DFT results

compound; space group; system; method; remark; result; experimental value
KTaO3 with the perovskite structure; -; coherently strained (001) film, biaxial ε_∥ = -1%, P4mm symmetry, referred to pseudocubic axes with b ≥ a; PBEsol; "not checked against measurements; functionals disagree on how polar it is"; "mean Ta polar displacement along the a axis 0.000 Å; average b-axis polar displacement of tantalum atoms 0.000 Å; mean polar off-centring of tantalum along the c axis 0.068 Å"; -
gaseous SbH; -; name: antimony monohydride; ωB97X-D3(BJ); -; "Hirshfeld partial charge on antimony 0.07 e; Hirshfeld partial charge on hydrogen -0.07 e; integrated spin density on the Sb atom (Hirshfeld partitioning) 1.96; integrated spin density on the H atom (Hirshfeld partitioning) 0.04"; -
product complex of the gas-phase silylation Ru(Me-amd)2(CO)2 + SiH4 → Ru(Me-amd)(SiH3)(CO)2 + HMe-amd; -; "singlet; HMe-amd: N,N'-dimethylacetamidine, Me-amd: N,N'-dimethylacetamidinate"; ωB97M-V//ωB97X-D3(BJ); not checked against measurements; enthalpy relative to the separated reactants at 298 K -94.8 kJ mol⁻¹; -
the gas-phase dissociative ionization e⁻ + ZnHBr → ZnH + Br⁺ + 2 e⁻; -; -; CCSD(T)//ωB97X-D3(BJ); not checked against measurements; thermochemical threshold E_th(0 K) 15.82 eV; -
clean Ir(111) surface; -; P atom (bonded to 3 H, and to Ir of the surface) of intact adsorbed PH3, adsorbate coverage of 0.98 per nm²; r²SCAN ΔSCF on r²SCAN+rVV10 geometries; "not checked against measurements; at best metastable, as a reacted form is lower"; "P 2p3/2 chemical shift from phosphorus bonded to 3 H in the free PH3 molecule, vacuum-referenced by adding the adsorbate-free surface's work function -0.62 eV; P 2p3/2 binding-energy shift excluding final-state relaxation, with the pre-adsorption surface work function added (reference: P bonded to 3 H in gas-phase PH3) 2.53 eV; relaxation contribution to the P 2p3/2 chemical shift relative to P bonded to 3 H in the free PH3 molecule, after addition of the adsorbate-free substrate's work function -3.15 eV"; -
W; Pm-3n, No. 223; interstitial Co diffusion; optB86b-vdW on r²SCAN geometries; "not checked against measurements; activation energies built on it missed their lab check"; 3D migration barrier 0.55 eV; -
anatase TiO2 with 1 Sc for Ti and 1 Ta for Ti in 16 formula units; -; lowest arrangement found, stress-free; r²SCAN+rVV10; "this method missed its lab check; these methods wrongly put other TiO2 phases below rutile"; E_rel (rutile reference) 4.0 meV per formula unit; -
2-atom Ag cluster on the bare α-Al2O3(0001) surface; -; not reacted with the substrate; r²SCAN+rVV10; "this method missed its lab check; the flat form isn't level"; energy of the heaped or upright form less the flat-lying form 0.72 eV; -
TiCl4 adsorbed on the hydroxylated monoclinic ZrO2 (-111) surface (4.5 bridging OH/nm²); -; non-dissociative adsorption, θ = 0.75 nm⁻²; ωB97M-V//r²SCAN+rVV10; "not checked against measurements; a bond of the surface opens"; adsorption energy, defined as E(adsorbate/surface) − E(surface) − E(free adsorbate) -3.04 eV; -
dissociation of adsorbed CH3F into adsorbed CH3 and adsorbed F on the Si-terminated (021) surface of C49-TiSi2 (indexed with a < c < b); -; -; harmonic transition-state theory on r²SCAN+rVV10//rev-vdW-DF2; the same calculation in rev-vdW-DF2 missed its lab check on barriers; "log10 of the forward rate coefficient in s⁻¹ at 200 °C 4.5; log10 of the forward rate coefficient in s⁻¹ at 300 °C 5.9; log10 of the forward rate coefficient in s⁻¹ at 400 °C 6.9; log10 of the reverse rate coefficient in s⁻¹ per surface site at 300 °C, for unit coverages of the reacting species -16.8; log10 of the reaction probability per gas-surface collision at 300 °C -6.5"; -
Cu(111) with an adatom; -; reaction Cu(acac)* → Cu(acac)(g) at the added Cu atom (originally bonded to 3 Cu), 1.37 nm² cell; rev-vdW-DF2//r²SCAN+rVV10; not checked against measurements; energy to desorb the etch product 2.21 eV; -
HfO2:Al,Y (P21/c monoclinic), Al on 6.25% and Y on 6.25% of cation sites, compensating vacancies on 3.12% of O sites; -; stress-free, Hf28Al2Y2O62 SQS supercell, one configuration; LDA; -; "tr(ε^S)/3 (static, relative) 17.0; lowest principal static κ at fixed strain 14.7; intermediate principal static dielectric constant at constant strain 17.8; largest principal static dielectric constant at fixed strain 18.5"; -
bare CoSi2(111), ending in a Si-Co-Si trilayer; -; "F atom (in F4Mo; bonded to Mo; one of 3 alike) of reacted MoF6 (split into F4Mo (on Co and Si) and 2 × F (on Si)), coverage 0.91 per nm²"; PBEsol ΔSCF on r²SCAN+rVV10 geometries; "not checked against measurements; other products may be lower"; F 1s binding energy plus the adsorbate-free surface's work function minus the 1s binding energy of F bonded to Mo in gaseous MoF6 -3.47 eV; -
ZnInGaO4; R3m; La on Zn's site, ordered model, charge +1, no free-carrier scattering, 1e20 defects/cm³, averaged over directions; HSE06 (partly with r²SCAN force constants) + T-matrix and Boltzmann transport; "the same calculation in r2SCAN missed its lab check on dopants that give free carriers; the defect's scattering is probably a little low; the real, disordered material conducts heat much less well; probably a little high, from the phonon mesh"; "reduction in lattice thermal conductivity at 300 K 40 %; extra thermal resistivity at T = 300 K 26 m K/kW"; -
gaseous CClI3; -; name: chlorotriiodomethane; B2GP-PLYP-D3(BJ)//ωB97X-D3(BJ); -; IE_v 8.95 eV; -
bare Si(001)-2×1; -; "band of the Ge-Si stretch of SiH3 bonded to Ge (mixed with the motion of the slab's own bonds; one mode per cell) at the reacting site after the step SiH4(g) → SiH3* + H* (at neighbouring atoms of two dimers in one row (bare Ge and bare Ge)), computational cell 2.4 nm² in area"; r²SCAN+rVV10; the product may have lower forms; "average interatomic distance in the bonds that stretch 2.372 Å; Cartesian force constant of the bonded pair projected onto the bond axis 8.5 eV/Å²"; -
beta-Ga2O3; C2/m; N on O's site, on the O site with 3 Ga neighbours at a mean 1.87 Å, net spin 1 μB at charge 0 and 0 μB at charge -1, in a metastable form at charge -1; HSE06; -; "acceptor ionization energy (-1/0) 2.96 eV; trap depth E_c − E_t (-1/0) 1.25 eV"; Ga2O3 (β, C2/m): defect level above the valence band 0.165 eV (film, for N, acceptor)
a 5-layer stack of BN in Ab Bc Ca Ab Ca stacking; -; sites lettered from the bottom, anions in capitals; LDA; not checked against measurements; "vdW gap d_vdW between layers 1 and 2 from the bottom (atomic plane to atomic plane) 3.228 Å; vdW gap d_vdW between layers 2 and 3 from the bottom (atomic plane to atomic plane) 3.233 Å; vdW gap d_vdW between layers 3 and 4 from the bottom (atomic plane to atomic plane) 3.232 Å; vdW gap d_vdW between layers 4 and 5 from the bottom (atomic plane to atomic plane) 3.227 Å"; -
amorphous In-Ga-Zn-O (In:Ga:Zn = 1:3:2); -; Ga atom (bonded to 4 O at 1.80 to 1.89 Å) (the 4th highest in coupling of 4 such), defect-free, melt-quenched sample 4; r²SCAN; "such values missed their lab check; a learned potential made the glass"; "⁷¹Ga QCC (C_Q) -20.1 MHz; asymmetry η_Q of the quadrupole coupling tensor 0.77"; -
gas-phase reaction Mn(MeCp)(CO)3 + NH3 → Mn(NH2)(CO)3 + MeCpH; -; -; transition-state theory on ωB97M(2)//PBE0-D3(BJ); "not checked against measurements; the saddle lies below the separated products; far from the other functionals; the barrier from the reactants' complex may be much higher"; "log10 of the pseudo-first-order rate constant in s⁻¹ at 100 Pa of co-reactant and 200 °C -27.7; log10 of the pseudo-first-order rate constant in s⁻¹ at 100 Pa of co-reactant and 300 °C -22.4; log10 of the pseudo-first-order rate constant in s⁻¹ at 100 Pa of co-reactant and 400 °C -18.7"; -
gas-phase reaction Si(OCH3)3(CH2CH2CH3) + Si(CH3)(OSiH3)3 → Si(CH3)(OCH3)2(CH2CH2CH3) + Si(OCH3)(OSiH3)3; -; "second reactant: a molecular model of a methyl; surface modeled: a low-k organosilicate"; ωB97X-D3(BJ); -; "R_Si–O (reacting bond in reactant 1) 1.64 Å; Mayer bond order in reactant 1 of the Si–O bond involved in the reaction 1.21; Hirshfeld partial charge on the Si atom of the first reactant 0.51 e; R_Si–C (reacting bond in reactant 2) 1.84 Å; Mayer bond order of the second reactant's reacting silicon–carbon bond 1.22; Hirshfeld charge q(Si) at the reaction centre of the second reactant 0.57 e"; -
pristine RuAl(110); -; Si atom (bonded to 3 H and N) of intact adsorbed SiH3(NiPr2), adsorbate coverage of 1.00 per nm²; r²SCAN+rVV10; at best metastable, as a reacted form is lower; "smallest bond length d(Si–H) 1.48 Å; longest Si-H bond distance 1.49 Å; Si-N bond distance 1.73 Å; height above the topmost non-hydrogen atom of the adsorbate-free surface 4.1 Å"; -
Cl at the Cu(111)/TiN(111) coincidence interface with N-terminated TiN; -; one solute atom per 0.66 nm², with TiN strained -2.4% and -2.4% to fit a 4:3 surface-cell match at 30° rotation; RPBE; "the same calculation in r2SCAN missed its lab check; an idealized interface, with no sites tried inside the TiN"; Rice-Wang change in work of separation per solute atom, solute on the Cu fracture surface (negative if embrittling) -2.90 eV; -
bixbyite In2O3; Ia-3; Er on In's site, on the 24d site with 6 O neighbours at a mean 2.19 Å; r²SCAN; this charge state isn't settled; "d_min(Er–O), q = +2 2.18 Å; magnitude of the Er displacement from its lattice site for defect charge +2 0.20 Å"; -
the gas-phase dissociative electron attachment e⁻ + LaCl3(PH3) → LaCl2(PH3)⁻ + Cl; -; -; ωB97M-V//ωB97X-D3(BJ); "not checked against measurements; a ground state's spin is unsure"; thermochemical threshold E_th(0 K) 4.63 eV; -
indium zinc oxide (amorphous, 1 In per 1 Zn); -; O atom (bonded to 2 In and 2 Zn at 2.00 to 2.32 Å), defect-free, melt-quenched sample 2; r²SCAN; "such values missed their lab check; a learned potential made the glass"; "NQCC C_Q for ¹⁷O -2.45 MHz; asymmetry η_Q of the quadrupole coupling tensor 0.26"; -
Si:C (Fd-3m, [C] = 7.7×10²⁰ cm⁻³, 1.56% of Si sites); -; non-SOC calculation, ordered array of neutral impurities, host at its undoped r2SCAN lattice constants; TASK on r²SCAN geometries; not checked against measurements; "relative conduction band velocity at E_F assuming one electron per dopant (doped over undoped, with the dopant-array band-folding correction) 0.94; fraction of spectral weight remaining in the unfolded conduction band at the one-electron-per-dopant filling level 85 %; contribution of carbon orbitals to the conduction band at the hypothetical Fermi surface for one electron per dopant 3.2 %; pre-doping CB weight on the replaced atom at E_F for 1 e⁻ per dopant 1.6 %"; -
bare Mo(110); -; "C atom (in C4H10Al; bonded to 2 H, C and Al, and to Mo of the surface) of reacted AlEt3 (split into C4H10Al (on Mo) and C2H5 (on Mo)), coverage 0.89 per nm²"; RPBE ΔSCF on r²SCAN+rVV10 geometries; "not checked against measurements; other products may be lower"; core-level C 1s binding-energy shift (relative to C bonded to 2 H, C and Al in gaseous AlEt3, after adding the adsorbate-free surface's work function) -1.21 eV; -
ion-pair production in the gas phase (e + InH2(AsH3) → AsH3⁺ + InH2⁻ + e); -; -; PBE0-D3(BJ)//ωB97X-D3(BJ); not checked against measurements; thermochemical threshold E_th(0 K) 8.68 eV; -
gaseous MoCl3(NEtMe); -; name: trichloro(ethylmethylamido)molybdenum; B2GP-PLYP-D3(BJ)//ωB97X-D3(BJ); "not checked against measurements; spin-contaminated"; "IE_v 7.99 eV; ionization energy (adiabatic) 7.42 eV"; -
gaseous TeOBr; -; name: bromooxotellurium; r²SCAN-D4//ωB97X-D3(BJ); not checked against measurements; "IE_v 8.99 eV; ionization energy (adiabatic) 9.00 eV; vertical electron affinity EA_v 1.83 eV"; -
clean Co(0001) surface; -; "surface Co atom (bonded to 9 Co, and to Si and Cl of the adsorbate; 0.2 Å above the adsorbate-free surface's top heavy atom; one of 3 alike) beside reacted Si2Cl6 (split into Cl3Si2 (on Co) and 3 × Cl (on Co)), adsorbate coverage of 1.19 per nm²"; PBEsol ΔSCF on r²SCAN+rVV10 geometries; "its lab check passed, but had no case like this; its calibration, in a metal, may not carry over; other products may be lower; about the mean of a spin-split line"; Co 2p3/2 BE (vs. E_F, one-point calibration to experiment) 778.16 eV; -